At the r²SCAN+rVV10 level, the (011) surface of Cu2SO4 (space group Fddd) (ending in Cu over O) shows a surface formation energy of 0.66 J m-2.
According to r²SCAN+rVV10, the LaAgTeS (0001) surface (space group R-3m) (terminated by Ag over Te) has a surface formation energy of 0.38 J m-2.
According to r2SCAN, the La2Pd4InGa (10-12) surface (space group P-3m1) (terminated by Pd over LaPd) has a surface formation energy of 1.03 J m-2.
At the r2SCAN level, the (10-12) surface of Sc3AsP2 (space group P-3m1) (ending in Sc3AsP2 over Sc3AsP2) shows a surface formation energy of 0.80 J m-2.
According to r²SCAN+rVV10, the (010) surface of BaSrMgAsP (space group Cmc21) (ending in Ba over P) has a surface formation energy of 0.84 J m-2.
At the r2SCAN level, the (110) surface of VPd2 (space group Immm) (ending in VPd2 over VPd2) shows a surface formation energy of 1.78 J m-2.
According to r2SCAN, the Lu2WO6 (013) surface (space group P2/c) (terminated by a half-occupied layer of O over O) has a surface formation energy of 1.03 J m-2.
According to r²SCAN+rVV10, the ordered Sn0.75Ge0.25Te (11-20) surface (space group R3m) (terminated by a half-occupied layer of Sn2Te2 over SnGeTe2) has a surface formation energy of 0.39 J m-2.